Computed values

Compound; Case; Method; Remark; Result
complex of an O vacancy and 2 substitutional La (replacing 2 neighboring Hf) close to the amorphous HfO2/amorphous In3GaZn2O8 interface; distance from interface 1 into the amorphous HfO2: 0.1 Å; r2SCAN meta-GGA; "one site in one model; a metastable level in HSE06; the same calculation in HSE06 missed its lab check"; defect level (+2/+1) above EV of a-In3GaZn2O8 0.25 eV
oxygen vacancy (V_O) close to the interface between amorphous Al2O3 and amorphous In3GaZn2O8; distance from interface 2 into the amorphous In3GaZn2O8: 6.7 Å; TASK; "one site in one model; the glass itself may hold the carrier; the defect moves or rebonds away from this site; a lower structure may be missing; the same calculation in HSE06 missed its lab check"; defect level (+2/0) above EV of a-In3GaZn2O8 1.90 eV